Calculated properties

A pair of substitutional silicon (replacing molybdenum) and interstitial oxygen atoms in molybdenum (space group Im-3m) (108-site cell, d_pair = 3.30 Å, 2 host neighbors in common, CN(O–Mo) = 4) was studied in RPBE on rescaled r²SCAN geometries (remark: not checked against measurements; the interaction reaches far, so further shells and periodic images may matter), where its pair binding energy (positive when binding is favorable) equals 0.143 eV.